With SevenNet-l3i5 (machine-learned potential), we obtain for ordered In0.4Al0.6P0.4As0.6 [R3m, no. 160] (remark: without LO-TO splitting) a top optical phonon of 420 cm-1. Calculations on a (001)-oriented surface of epsilon-Bi2O3 (11.2 Å slab) with GGA-PBE yield an electron affinity of 3.8 eV. Calculations on tin at the silicon position (Sn(Si)) (next to 3 Ni and 6 Pd) in PdNiSi [P31m, no. 157] (substituted fraction x = 1/9) with r²SCAN yield a substitution energy of 1.1 eV. Calculations on Mg4OF6 [P42/nmc, no. 137] with SevenNet-0 (machine-learned potential) yield a shear modulus (Hill average) of 34.74 GPa, a Young's modulus (Hill average) of 91.28 GPa, an elastic constant C11 of 148.0 GPa, an elastic constant C12 of 70.02 GPa, an elastic constant C13 of 38.38 GPa and an elastic constant C33 of 148.2 GPa. Calculations on Al2GaAs3 [Cc, no. 9] with PET-OMat-S+D3(BJ) (machine-learned potential) yield a bulk modulus of 71 GPa. With r²SCAN, we obtain for Sn2SiGeO8 [Pmmm] a density of 6.181 g/cm³, a mean distance to the nearest neighbour of 1.901 Å, a lattice constant a of 3.002 Å, a lattice constant b of 6.398 Å, a lattice constant c of 6.521 Å and a mean distance from Ge to its 6 nearest neighbours of 1.955 Å. Calculations on a neutral oxygen-site vacancy (V(O)) (next to 2 Li and 4 Mg) in LiMg6MnO8 [P4/mmm, no. 123] (32-site supercell) with revPBE yield a density of states within about 0.4 eV of the Fermi level of 0.131 states/eV per atom, a spin polarisation near the Fermi level of 39.00 %, a net spin moment of the cell of 9.095 μB and a largest spin moment on one atom of 4.060 μB. Calculations on bismuth at the germanium position (Bi(Ge)) in WGeSi [I4mm, no. 107] (substituted fraction x = 1/9) with MACE-MPA-0 (machine-learned potential) yield a substitution energy of 3.0 eV. Calculations on a (100)-oriented surface of PtRu2GaAl2 [Cmmm, no. 65] (6.4 Å slab) with GGA-PBEsol yield a work function of 4.9 eV. With GGA-PBEsol, we obtain for an isolated sheet of CrBr2Cl (remark: doubtful: the cell and its end members may not have kept one structure) an energy of mixing from CrBr3 and CrCl3 as such sheets of 2.763 meV/atom. Calculations on PdNi2 [P-3m1, no. 164] with EAM (force field) yield a bulk modulus of 145 GPa. Calculations on a (111)-oriented surface of ordered Mg0.75Cd0.25 [Pm-3m, no. 221] (5.0 Å slab) with SevenNet-0 (machine-learned potential) yield a surface energy of 0.5 J/m2. Calculations on a neutral Sn vacancy (site 2 of 3) in Sn3GeO8 [Pmmm] (24-atom cell) with PW91 yield a theoretical widest gap near the Fermi level of 0.754 eV and a theoretical gap between filled and empty levels of 0.000 eV. Calculations on a (11-20)-oriented surface of AuInTe2 [P3m1, no. 156] (9.3 Å slab) with PET-OMat-S (machine-learned potential) yield a surface energy of 0.1 J/m2. Calculations on In3Cu5O4 [P2, no. 3] with GGA-PBE yield a lattice constant a of 4.530 Å, a lattice constant b of 7.358 Å and a lattice constant c of 6.311 Å. Calculations on Pt9GaSn2 [P-3m1, no. 164] with r²SCAN (remark: doubtful: it includes the strain energy of another functional's geometry) yield an energy of mixing from Pt3Ga and Pt3Sn in the Pm-3m structure of -3.277 meV/atom. Calculations on a (100)-oriented surface of Li2AgAlN2 [Pmn21, no. 31] (9.7 Å slab) with LDA (remark: doubtful: the cells may differ in a second way, such as a distortion that only some of them made, so their differences needn't come from the stated change) yield an ionization energy of 3.0 eV. With PBE+D3, we obtain for a (110)-oriented slab of Ca (thickness ≈ 14 Å, Sr substituted for the outermost Ca) a density of states within about 0.2 eV of the Fermi level of 1.346 states/eV per atom. Calculations on chlorine at the oxygen position (Cl(O)) (next to 3 Sn) in ZrSnO4 [P-3m1, no. 164] (substituted fraction x = 1/16) with PBE+D3(BJ) (remark: doubtful) yield a lattice constant c of 9.703 Å and a change in volume per atom of 9.336 %. Calculations on ordered In0.5Ga0.5AlO3 [R3, no. 146] with GGA-PBE yield a mean electron mass of 0.28 m_e. Calculations on a sheet of In2SeS [P-3m1] (1 layer) with PBE+D3(BJ) (remark: doubtful) yield an ionization energy of 6.1 eV. With GGA-PBE, we obtain for NaLi5MnCl8 [Immm, no. 71] an energy of formation of -1.7 eV/atom. Calculations on Zn2VAsO7 [Cm, no. 8] with GGA-PBEsol yield a lattice constant a of 6.464 Å, a lattice constant b of 8.535 Å and a lattice constant c of 4.912 Å. With r²SCAN, we obtain for an isolated sheet of Ti2PbBiO6 [R3, no. 146] (1L) (remark: doubtful: it includes the strain energy of another functional's geometry) an energy of formation of -2.3 eV/atom. With r²SCAN, we obtain for a neutral silicon-site vacancy (V(Si)) in LuScSi2O7 [C2, no. 5] (33-site supercell) a net spin moment of the cell of 4 μB and a largest spin moment on one atom of 0.923 μB. With GGA-PBEsol, we obtain for Li substituting for Au in Ti6IrAu [Pm-3] (1 in 4) a density of states within about 0.4 eV of the Fermi level of 1.244 states/eV per atom. With TPSS, we obtain for a (110) film of Cs2PtBr6 (about 8 Å thick (on the ordered crystal's own axes)) an electron affinity of 4.6 eV. With GGA-PBE, we obtain for a (100)-oriented surface of Pd2Ni3 [C2/m, no. 12] (7.4 Å slab) a surface energy of 1.8 J/m2. Calculations on CdSnPAs [R3m] with optB88-vdW yield a volume of 29 Å³/atom. Calculations on a neutral Se-on-Ga antisite (next to 1 Ga and 3 S) in Ga2SeS [P-6m2] (32-atom cell, from the pure elements) with PBE+D3(BJ) yield a defect formation energy of 2.7 eV. With GGA-PBEsol, we obtain for Al substituting for Sc in ScInN2 [R-3m] (1 in 7) (remark: doubtful: it includes the strain energy of another functional's geometry) a substitution energy of 2.2 eV. Calculations on the (100) surface of SiC [C2/m] (10.0 Å film) with GGA-PBEsol yield an electron affinity of 3.6 eV. As measured, SiC (6H, P63mc) has an electron affinity of 3.45 eV.